CdSnTe2 [No. 156] / DD-RSH-CAM with spin-orbit coupling / offset of the lowest direct gap above the band gap calculated with DD-RSH-CAM: 0.23 eV
NaMgBrCl2 [No. 62] / DD-RSH-CAM with spin-orbit coupling / offset of the lowest direct gap above the band gap calculated with DD-RSH-CAM: 0.00 eV
anorpiment (As2S3) / DD-RSH-CAM with spin-orbit coupling / offset of the lowest direct gap above the band gap calculated with DD-RSH-CAM: 0.29 eV
SrTa2Si4O14 [No. 8] / DD-RSH-CAM with spin-orbit coupling / offset of the lowest direct gap above the band gap calculated with DD-RSH-CAM: 0.03 eV
Zn2TeSe [No. 160] / DD-RSH-CAM with spin-orbit coupling / offset of the lowest direct gap above the band gap calculated with DD-RSH-CAM: 0.00 eV
Bi2O3 [No. 15] / DD-RSH-CAM with spin-orbit coupling / offset of the lowest direct gap above the band gap calculated with DD-RSH-CAM: 0.26 eV
Ge3SiS8 [I-4] / DD-RSH-CAM with spin-orbit coupling / offset of the lowest direct gap above the band gap calculated with DD-RSH-CAM: 0.02 eV
CsGaTe2 [I4/mcm] / DD-RSH-CAM with spin-orbit coupling / offset of the lowest direct gap above the band gap calculated with DD-RSH-CAM: 0.77 eV